At the ωB97M-V/C-PCM//B3LYP-D4 level, the aqueous cleavage of the Si-N bond of Si(NHSiH3)3-NH2 (a cluster model of silicon nitride) by H3PO4 with H3O⁺ (3 further explicit waters, etchant at 1 mol/L, its parts already together, associative path) (remark: this method missed its lab check; the change with temperature is unreliable; ωB97M-V's Si-N barriers are far below those from measured etch rates) shows a log10 of the Eyring rate per bond in s⁻¹ (80 °C, 1 mol/L of preassociated etchant) of 11.5 and a log10 of the Eyring rate per bond in s⁻¹ (160 °C, 1 mol/L of preassociated etchant) of 9.9.
According to LC-ωPBE-D3(BJ)/SMD//B3LYP-D4, the wet-etch step in which HF in water breaks the Ge-Cl bond of Ge(OH)3-Cl (3 extra explicit H2O, [etchant] = 1 M, associative pathway) (remark: this method missed its lab check) has a Gibbs energy barrier at 25 °C (largest rise from the reactants or any minimum reached first) of 37.1 kJ/mol and a log10 of the Eyring rate per bond in s⁻¹ (25 °C, 1 mol/L of etchant) of 6.3.
At the harmonic transition-state theory on RPBE//rev-vdW-DF2 level, HCl* dissociation into Cl* and H* on C-covered Mo(110) (5.3 C atoms nm⁻²) (simulation cell of 1.12 nm² in the surface plane) (remark: an adsorbed state may be short-lived; the layer has a lower arrangement that the search missed; the saddle is mainly another motion than the bond's breaking) shows a log10 of the forward rate constant in s⁻¹ (200 °C) of 12.8, a log10 of the forward rate constant in s⁻¹ (300 °C) of 12.8 and a log10 of the forward rate constant in s⁻¹ (400 °C) of 12.8.
According to r2SCAN + T-matrix and Boltzmann transport, Y incorporated on the In sublattice (YIn) in indium gallium zinc oxide (ZnInGaO4) (R3m) (ordered structure, neutral charge state, defect concentration 1×10²⁰ cm⁻³) (remark: this method missed its lab check; the real, disordered material conducts heat much less well) has a mean phonon-defect scattering rate from the force-constant change alone (0.5 THz) of 0.0016 ns⁻¹, a mean phonon-defect scattering rate from the force-constant change alone (1 THz) of 0.024 ns⁻¹, a mean phonon-defect scattering rate from the force-constant change alone (1.5 THz) of 0.12 ns⁻¹, a mean phonon-defect scattering rate from the force-constant change alone (2 THz) of 2.6 ns⁻¹, a mean phonon-defect scattering rate from the force-constant change alone (3 THz) of 13 ns⁻¹ and a mean phonon-defect scattering rate from the force-constant change alone (4 THz) of 13 ns⁻¹.
At the PBEsol on r2SCAN+rVV10 geometries level, a free-standing (011) slab of polar orthorhombic (Pca21) HfO2 with 8 cation layers (polar c axis, coverage of 3 H2O per 37 Å² on each face) (remark: not checked against measurements; includes the effect of the field from its faces' net charge) shows an excess energy per surface area (mean of both faces, relative to the crystal and free H2O at 0 K) of -0.059 J/m² and an energy relative to the bulk monoclinic (P21/c) phase and free H2O at 0 K of 43.0 meV per cation.
At the PBE0-D3(BJ) level, the gas-phase reaction AlI3 → AlI2 + I shows a Al-I distance to the leaving ligand in the reactant of 2.451 Å, a total Wiberg-Mayer bond order to the leaving ligand of 1.10, a relaxed force constant of the bond that breaks of 178 N/m, a Bader charge on the leaving ligand in the reactant of -0.72 e and an electronic dissociation energy to unrelaxed fragments of 347 kJ/mol.
According to RPBE//rev-vdW-DF2, the reaction H2O* + O* → 2 OH* on Al-terminated RuAl(100) precovered with 20.5 O per nm² (simulation cell of 1.07 nm² in the surface plane) (remark: not checked against measurements; the surface itself rearranges; an adsorbed state may be short-lived; the layer rearranges into a higher form than its reference, and a lower one may exist; the layer has a lower arrangement that the search missed; may include a further rebuilding of the surface) has a reaction energy (each species adsorbed separately) of -2.29 eV.
According to RPBE on r2SCAN geometries, a substitutional Na atom (NaTa) in tantalum metal (Ta) (Im-3m) (remark: not checked against measurements) has a solution energy (against bulk Na) of 3.36 eV.